DFT results

An In atom (with a share of the trapped electrons; neighbours O at 2.19 and 2.44 Å; nearest metal Zn at 3.35 Å; 2.91 Å from the defect) at an O vacancy holding one H (charge -1; as H on metal; the missing O was bonded to 3 In; nearest metals In at 2.0 Å, In at 2.6 Å, In at 2.9 Å, Zn at 3.1 Å and In at 3.6 Å) in InGaZnO4 in a low-density amorphous state at 4.75 g/cm³ was studied in LAK ΔSCF on r2SCAN geometries (remark: not checked against measurements; a learned potential made the glass; metals trap two of the electrons, and in HSE06 such forms are almost never as stable as charge +1; without the cell's charged background, about 0.2 eV higher per unit of positive charge), where its core-level In 3d binding-energy shift (relative to its element's mean in the defect-free film) equals 0.21 eV.
Within HISS, a Ga dangling bond (two Sb and one O neighbours) near the interface of Al2O3 on Ga-terminated GaSb(001) (0.2 Å into the GaSb from interface 1, the upper cation-terminated (001) face of GaSb against Al2O3, total charge 0, reaction: Ga• + H2 → Ga-H + H) (remark: one path at one site in one model; the released atom ends up bonded, not free; the products have a lower arrangement; not checked against measurements) is found to have a reverse barrier of 1.21 eV and a reaction energy (final less initial state) of 0.29 eV.
Within binary-encounter-Bethe (BEB) theory on Hartree-Fock orbitals with an ωB97M-V threshold, gaseous GeH2(PH3) (name: dihydrido(phosphine)germanium) (remark: not checked against measurements) is found to have a total electron-impact ionization cross section at 70 eV of 9.63 Å², a total electron-impact ionization cross section at 100 eV of 8.78 Å², a total electron-impact ionization cross section at 200 eV of 6.35 Å², a total electron-impact ionization cross section at 500 eV of 3.46 Å² and a total electron-impact ionization cross section at 1000 eV of 2.04 Å².
The impurity-diffusion jump of one palladium atom into a neighboring tungsten vacancy in W in Im-3m (hop length 2.74 Å, hop vector (0.5, 0.5, 0.5) in units of the lattice vectors a, b, c) was studied in RPBE + a wind-force scattering model (remark: the same calculation in r2SCAN missed its lab check; its sign is often wrong in transition metals), where its electron-wind coefficient K, the wind's effective charge times the resistivity (negative if pushed along the electron flow) (current along the jump) equals -232 μΩ cm.
A Ga atom (neighbours O at 1.87, 1.94, 2.02 and 2.04 Å; H at 1.68 Å; nearest metal Ga at 3.02 Å; 1.68 Å from the defect) at an O vacancy holding one H (charge 0; as H on metal; the missing O was bonded to 3 Ga; nearest metals Ga at 1.5 Å, Ga at 1.8 Å, Ga at 2.1 Å, Ga at 3.2 Å and Ga at 3.7 Å) in gallium zinc oxide (amorphous, 5 Ga per 1 Zn) was studied in LAK on r2SCAN geometries (remark: not checked against measurements; a learned potential made the glass; the isotropic part lacks core polarization; this form is never the stable one in HSE06), where its isotropic ⁶⁹Ga hyperfine coupling equals 389 MHz, its principal ⁶⁹Ga hyperfine value (smallest in size) equals 365 MHz, its principal ⁶⁹Ga hyperfine value (middle in size) equals 367 MHz and its principal ⁶⁹Ga hyperfine value (largest in size) equals 437 MHz.
Within r²SCAN, P solute atom at a CSL interface of Mo(110) and Ru(0001) (substituting on the most compressed Mo site, one solute atom per 1.05 nm², matched at 15:16 surface cells, rotated by 24.7°, Ru strained by 3% and 0.9%) (remark: not checked against measurements; an idealized interface, with no sites tried inside the Ru) is found to have a segregation energy from a substitutional site in bulk Mo (negative if bound) of -0.62 eV.
Within transition-state theory on optB88-vdW//r2SCAN+rVV10 (no better than guessing on published processes), the initial uptake of bis(cyclopentadienyl)dimethylhafnium after the inhibitor butanal (100 Pa; a layer with a one-molecule gap in each cell wherever it stays) on clean W(110) vs. a-Si3N4, σ(NH2) = 4.3 nm⁻², σ(NH) = 4.3 nm⁻² (10 Pa precursor partial pressure) (remark: r2SCAN+rVV10 missed its lab check on sticking probabilities; first steps on ideal surfaces, not a film's selectivity; one patch of a glass that a learned potential made; the slab has a lower form; this approach missed its lab check on selectivity; uptake on W(110) is rough) is found to have a log10 of the uptake rate on W(110) over that on Si3N4 (150 °C) of 5.7 and a log10 of the uptake rate on W(110) over that on Si3N4 (250 °C) of 4.2.
Within optB88-vdW//rev-vdW-DF2, the reaction NO* → N* + O* on Co/Si-terminated CoSi(100) (remark: the same calculation in rev-vdW-DF2 missed its lab check) is found to have an activation barrier from the adsorbed reactant of 0.87 eV.
Within HSE06 at r2SCAN's lattice, the vacancy–N complex (VO–NO) in α-Al2O3 in R-3c (C1-symmetric defect with net charge +1) is found to have a mean distance from N to 3 Al neighbours (for the defect's N) of 1.857 Å.
An In atom (neighbours O at 2.08, 2.09, 2.12, 2.16 and 2.17 Å; nearest metal In at 3.28 Å; 4.8 Å from the defect) at an O vacancy (charge +1; the missing O was bonded to 3 In; nearest metals In at 2.1 Å, In at 2.4 Å, In at 3.2 Å, In at 3.3 Å and Ga at 3.5 Å) in amorphous 3:2:1 indium-gallium-zinc oxide was studied in LAK on r2SCAN geometries (remark: not checked against measurements; a learned potential made the glass; it may ionize in a larger cell; the isotropic part lacks core polarization; this form is never the stable one in HSE06), where its isotropic ¹¹⁵In hyperfine coupling equals 245 MHz, its principal ¹¹⁵In hyperfine value (smallest in size) equals 242 MHz, its principal ¹¹⁵In hyperfine value (middle in size) equals 243 MHz and its principal ¹¹⁵In hyperfine value (largest in size) equals 252 MHz.
Within RPBE at r2SCAN's lattice, the Cl–Bi complex (Cl_{i}–Bi_{Si}) in diamond cubic Si in Fd-3m (0 charge state, slightly distorted from Cs to C1 symmetry) (remark: may depend on the cell's size and k-points) is found to have a bond length Cl-Si (at the defect) of 2.122 Å.
Within LC-ωPBE-D3(BJ)/SMD//B3LYP-D4, the cleavage of the Si–O bond by aqueous H2PO4⁻ in the Si(OH)F2-OSiH3 cluster model of SiO2 (3 additional explicit water molecules, 1 M etchant, associative pathway, not the lowest path found) (remark: this method missed its lab check) is found to have a Gibbs energy barrier at 25 °C (largest rise from the reactants or any minimum reached first) of 42.1 kJ/mol.
Within r2SCAN+rVV10, the etch step (*O)3Si(OH) + HF(g) → (*O)3SiF + H2O(g) (HF replacing OH) on amorphous SiO2 with 1.4 free OH per nm² (at the Si that starts bonded to O at 1.62, O at 1.63, O at 1.65 and O at 1.66 Å, whose 1.62 Å bond breaks, 1.45 nm² cell) (remark: this method missed its lab check on barriers; one patch of a glass that a learned potential made; one site of one small amorphous model; the surface is metastable, as it has a lower form) is found to have an activation barrier (from the adsorbed state) of 0.97 eV, a transition-state energy (relative to the separated reactants) of 0.48 eV and a reverse barrier (from the adsorbed products) of 1.11 eV.
Within r2SCAN+rVV10, Zn+Si co-substituted GaN in the zinc blende structure (cation site fractions: Zn 12.5%, Si 12.5%) (fully relaxed, single Ga36Zn6Si6N48 SQS) (remark: not checked against measurements) is found to have an energy relative to the wurtzite phase of -28.1 meV per formula unit.
gaseous Ga(OMe) (name: methoxogallium) was studied in CCSD(T)//ωB97X-D3(BJ) (remark: not checked against measurements), where its vertical ionization energy equals 9.50 eV and its adiabatic ionization energy equals 9.13 eV.
one tantalum atom on an unsupported 1H-phase NbS2 monolayer with one sulfur vacancy on the upper side (where the adatom comes to rest after approaching the upper face) was studied in rev-vdW-DF2, where its Bader charge of Ta equals 0.77 e, its Hirshfeld moment of Ta equals 0.00 μB, its net spin moment equals 0 μB, its shortest Ta-S distance equals 2.36 Å and its shortest Ta-Nb distance equals 2.67 Å.
Within DD-PBE0, F-doped amorphous In-Zn-O (one F_O, In:Zn = 5:1) (O site, d(O–Zn) = 1.87, 1.91 Å and d(O–In) = 2.03 Å in the pristine structure, E_F = E_CBM, chemical potentials from ½F2 and ½O2) (remark: a learned potential made the glass; not checked against measurements; one site in one model) is found to have a formation energy (charge +1) of -1.67 eV.
A substitutional Se impurity at the O site (SeO) in baddeleyite-type HfO2 (at the O site with 3 Hf neighbors (average distance 2.08 Å), spin moment 0 μB in the +2 charge state and 1 μB in the +1 charge state) was studied in r²SCAN (remark: it has rearranged away from the named sites; one charge is never the lowest (negative U); such values missed their lab check), where its emission width at 0 K (electron capture at charge +2) equals 0.58 eV.
gaseous GaH2(OtBu) (name: (tert-butoxo)dihydridogallium) was studied in ωB97M-V//ωB97X-D3(BJ), where its Ga 4p share of the extra electron's orbital in the relaxed anion equals 62 %, its Ga 4s share of the extra electron's orbital in the relaxed anion equals 15 %, its H 1s share of the extra electron's orbital in the relaxed anion equals 11 %, its O 2p share of the extra electron's orbital in the relaxed anion equals 7 %, its share of the extra electron's orbital in the relaxed anion that lies outside the free atoms' occupied shells equals 4 % and its root-mean-square radius of the extra electron's orbital in the relaxed anion equals 2.1 Å.
the reaction Al(CH3CH(CH2)CH3)2(CH2CHCH2)* → Al(CH3CH(CH2)CH3)2* + CH2CHCH2* on Al/Co-terminated CoAl(110) was studied in harmonic transition-state theory on RPBE//rev-vdW-DF2 (remark: no saddle, as the path falls straight to the products), where its log10 of the backward rate constant in s⁻¹ (300 °C, per site at unit coverages) equals 11.3 and its log10 of the reaction probability per collision from the gas (300 °C) equals 0.0.
the gas-phase dissociative ionization e⁻ + Ni(MeCp)H → Ni(MeCp)⁺ + H + 2 e⁻ was studied in r2SCAN-D4//ωB97X-D3(BJ) (remark: not checked against measurements; a ground state's spin is unsure), where its thermochemical threshold energy at 0 K equals 9.57 eV.
ZrO2 with the monoclinic P21/c crystal structure (in-plane cell vectors of the polar phase's (001) plane scaled by +2% biaxial strain, own orientation of lowest energy) was studied in r2SCAN+rVV10 (remark: not checked against measurements), where its calculated band gap equals 4.20 eV.
Within r²SCAN, Mg at the Cu Σ3 (112)[1-10] symmetric tilt GB (fcc) (one impurity atom per 0.63 nm²) (remark: not checked against measurements) is found to have a free-surface segregation energy from a substitutional site in bulk Cu (negative if bound) (solute left where the cleavage finds it) of -0.42 eV.
An In atom (bonded to 6 O; 3.80 Å from the defect) at an O vacancy (charge +2; the missing O was bonded to 2 In and 1 Ga; nearest metals In at 2.2 Å, Ga at 2.9 Å, Zn at 3.2 Å, In at 3.4 Å and Ga at 3.8 Å) in amorphous 2:1:1 indium-gallium-zinc oxide was studied in LAK on r2SCAN geometries (remark: such values missed their lab check, which had only other elements; a learned potential made the glass; the sign means little, as η is near 1), where its quadrupole coupling C_Q of ¹¹⁵In equals 221 MHz.
(In, Cl) co-doped anatase TiO2 (2 In_Ti + 2 Cl_O in 8 f.u.) (lowest-energy arrangement identified, unstressed, Cm, a ≤ b in the ideal anatase setting) was studied in LDA (remark: the same calculation in PBEsol on the r2SCAN+rVV10 structure missed its lab check; the anatase cell is probably only metastable), where its optical permittivity along a equals 5.25, its optical permittivity along b equals 4.74 and its optical permittivity along c equals 5.09.
Within r2SCAN+rVV10//rev-vdW-DF2, Al(CH3)3Cl* + RuCl3* -> Al(CH3)2Cl* + Ru(CH3)Cl3* on Al-terminated RuAl (100) (remark: the same calculation in rev-vdW-DF2 missed its lab check; an adsorbate has partly split; a bond is so stretched that an adsorbate may be little more than its pieces; close to its periodic image, so may depend on the cell's size; the barrier may be far too high, as the path may not begin at the reactant's lowest pose; only an estimate, as no saddle converged) is found to have an activation barrier from the separately adsorbed reactants of 0.95 eV.
Reacted TiI4 (split into ITi (on O and Ru) and 3 × I (on Ru)) on Ru(0001), with a quarter layer of O in hcp hollows (2×2) (coverage 0.99 per nm²) was studied in r2SCAN on r2SCAN+rVV10 geometries (remark: other products may be lower), where its work function with the adsorbate equals 5.17 eV.
Within HSE, interstitial Al (Al_{i}) in zincblende BAs (net charge +1 e) (remark: rough, as its electronic state depends on the k-points; the force constants are rough) is found to have an on-site force constant of Al (softest direction) of 14.8 eV/Å², an on-site force constant of Al (intermediate direction) of 14.8 eV/Å² and an on-site force constant of Al (stiffest direction) of 16.3 eV/Å².
Within CCSD(T)//ωB97X-D3(BJ), the gas-phase dissociation GaMe(tBu) → Ga(tBu) + CH3 (remark: not checked against measurements) is found to have a bond dissociation energy at 0 K of 1.43 eV.
Within r2SCAN+rVV10, Ba-doped antipolar orthorhombic Pbca HfO2 with 3.12% Ba on the cation sites and 1.56% charge-compensating O vacancies on the O sites (fully relaxed, single Hf31BaO63 SQS) (remark: not checked against measurements) is found to have an energy relative to the polar Pca21 phase of -19.9 meV per formula unit.
An F atom (in FSi; bonded to Si) of reacted SiF2 (split into FSi (on Ni and Si) and F (on Si)) on clean (010)-oriented NiSi surface (Pnma convention, b shorter than a and c) (surface coverage 0.89 nm⁻²) was studied in r2SCAN+rVV10 (remark: the thin slab distorts; the surface is metastable, as it has a lower form; other products may be lower), where its bond length F-Si equals 1.60 Å and its height above the adsorbate-free surface's top heavy atom equals 2.8 Å.
the breakup of the free AsF⁺ molecular ion into atomic arsenic and F⁺ was studied in ωB97M-V//ωB97X-D3(BJ) (remark: not checked against measurements), where its dissociation energy at 0 K equals 12.43 eV.